gas-phase reaction AlF3 + H2S → AlF2(SH) + HF by CCSD(T)//PBE0-D3(BJ) (remark: not checked against measurements) -> heat of reaction at 298 K (ΔH, negative if exothermic) 67.6 kJ mol⁻¹
clean Si(001)-2×1, with one Ge atom in the nearest like top site that isn't bonded to the site, reaction SiH2Cl2(g) → SiHCl2* + H* (dissociative adsorption) at the two atoms of one dimer (bare Si and bare Si), 2.36 nm² cell by RPBE//r²SCAN+rVV10 (remark: r2SCAN+rVV10 missed its lab check on barriers) -> activation energy with respect to the adsorbed reactant 0.20 eV, transition-state energy relative to the separated reactants 0.37 eV, reverse barrier height Eb,rev 1.99 eV, overall energy barrier (largest rise from any state to a later one) 0.37 eV
ferroelectric Pca21-phase Hf0.5Zr0.5O2 with uncompensated V_O (6.25% of O sites), zero stress, one Hf16Zr16O60 special quasirandom structure (SQS) by r²SCAN+rVV10 (remark: not checked against measurements) -> VRH bulk modulus 200 GPa, polycrystalline shear modulus in the Hill approximation 108 GPa
the reaction Rh(acac)(cod)* → Rh(CH3C(O)CHC(CH2)O)(cod)* + H* on Rh(111) precovered with 10.2 Si per nm², 1.57 nm² cell, acac: acetylacetonate, cod: 1,5-cyclooctadiene by harmonic transition-state theory on r²SCAN+rVV10//rev-vdW-DF2 (remark: the same calculation in rev-vdW-DF2 missed its lab check on clean surfaces' barriers; the barrier may be far too high, as the path may not begin at the reactant's lowest pose; only an estimate, as no saddle converged; the slab's lower magnetic state isn't used; may be too fast, as any rise to the separated fragments isn't counted) -> log10 of the reaction probability per gas-surface collision at 300 °C 0.0
non-crystalline Si3N4 with 4.3 surface NH2 and 4.3 surface NH per square nanometer, reaction SiH2I2 → SiH2I* + I*, 1.16 nm² surface unit cell, gas-phase pressure of 10 Pa by transition-state theory on ωB97M-V//r²SCAN+rVV10 (remark: r2SCAN+rVV10 missed its lab check on sticking probabilities; its edge-sharing tetrahedra may be unusually reactive; one patch of a glass that a learned potential made; the adsorbed molecule has a nearly broken bond; the slab has a lower form; with estimated vibrations) -> log10(k/s⁻¹) from the adsorbed state at 250 °C 2.2
anatase-type TiO2 with Ti-site co-doping by 1 Sr and 2 Ta per 8 formula units, most stable of the configurations tested, unstressed, P1 space group by HSE06 on r²SCAN+rVV10 geometries (remark: not checked against measurements) -> theoretical VBM–CBM gap 3.68 eV
Al7BN8 [Cm], zinc interstitial, chemically ordered alloy by DD-RSH-CAM -> nearest-neighbour Zn–N distance, charge state +2 1.93 Å, nearest-neighbour Zn–B distance, charge state 0 1.93 Å
2H-WSe2:Ta (P63/mmc, 12.5% W-site substitution, [Ta] = 2.0×10²¹ cm⁻³), bulk layered material, ordered neutral dopants, lattice constants fixed at pristine r2SCAN+rVV10 values, SOC neglected by TASK on r²SCAN+rVV10 geometries (remark: the same calculation in HSE06 missed its lab check; the sampled k-points may miss some valleys) -> hole effective mass from the plasma frequency 0.870 m0, intraband plasma frequency 1.79 eV
the gas-phase dissociative ionization e⁻ + GaCl(OH2) → Ga(OH2) + Cl⁺ + 2 e⁻ by PBE0-D3(BJ)//ωB97X-D3(BJ) (remark: not checked against measurements) -> minimum energy thermochemically required for the reaction at 0 K 17.79 eV
vacancy-compensated Sc-doped Pca2₁ ZrO2, Sc on 6.25% of cation sites and vacancies on 1.56% of O sites, (001) film with εxx = εyy = 0% in the film plane, one quasirandom Zr30Sc2O63 supercell, monodomain, index 1 for the long axis, index 3 for the polarization direction relative to fluorite by DFT (r2SCAN) (remark: not checked against measurements) -> C11 343 GPa, C22 378 GPa, C33 381 GPa, C23 126 GPa, C13 103 GPa, C12 134 GPa
Al3Ir [P6_3/mmc], J ∥ [11-20] on (0001), single crystal, Fuchs-Sondheimer-type diffuse surfaces with p = 0 by r²SCAN + a Boltzmann size-effect model (remark: not checked against measurements; its bulk resistivity comes from a calculation that missed its lab check; the lattice has imaginary phonons at 295 K in one or more functionals) -> electrical resistivity as a 5 nm thin film at 295 K 69.0 μΩ-cm, electrical resistivity as a 10 nm thin film at 295 K 47.2 μΩ-cm, electrical resistivity as a 20 nm thin film at 295 K 35.1 μΩ-cm
bare (0001) face of ruthenium, reaction [C5H6O2]H* + Ti(NMe2)4 → [C5H6O2]Ti(NMe2)3* + HNMe2 (Ti(NMe2)4 = tetrakis(dimethylamido)titanium) at a full inhibitor layer of acetylacetone (enol) (bound by Hacac → C5H7O2* + ½ H2; 2.5 per nm²), surface cell area 1.57 nm² by r²SCAN+rVV10 -> Bader charge of the reacting O atom at the transition state -1.17 e, Bader charge of the reacting H atom at the transition state 0.56 e, Bader charge of the reacting Ti atom at the transition state 2.06 e, Bader charge of the reacting N atom at the transition state -1.19 e
wurtzite AlN with Gd on 16.7% of the cation sites, (0001) film at -2% biaxial strain, one quasi-random Al40Gd8N48 cell, single domain by DFT-PBEsol (remark: not checked against measurements) -> C11 313 GPa, C12 152 GPa, C13 120 GPa, C33 313 GPa, C44 74 GPa
gaseous Cu(OtBu), name: (tert-butoxo)copper by ωB97X-D3(BJ) -> d(Cu–O) 1.799 Å
cubic In2O3 (Ia-3) doped with 1.9×10²¹ cm⁻³ Si (6.25% of the In sites), dopants: neutral and periodic, site neighbors: 6 O, lattice: undoped r2SCAN, site symmetry: -3, SOC: off by TASK on r²SCAN geometries (remark: the same calculation in HSE06 missed its lab check; another form is close in energy, and other methods may prefer it) -> theoretical change in Eg on adding as many electrons to the undoped host in jellium -0.098 eV, blue shift of the absorption edge of the undoped host at the same electron concentration in jellium 1.543 eV, conductivity effective mass of the undoped host with an equal electron concentration in jellium 0.458 m0, bare plasma energy of the jellium-doped host at the same electron density 2.40 eV
gas-phase reaction B(NEt2)3 + NH3 → B(NH2)(NEt2)2 + HNEt2 by PBE0-D3(BJ) (remark: not checked against measurements; the barrier from the reactants' complex may be much higher) -> Δ‡H (one step, 298 K, from separated reactants) 112.0 kJ mol⁻¹, entropy change from separated reactants to the transition state of one step (298 K, 1 bar) -160 J/(mol K)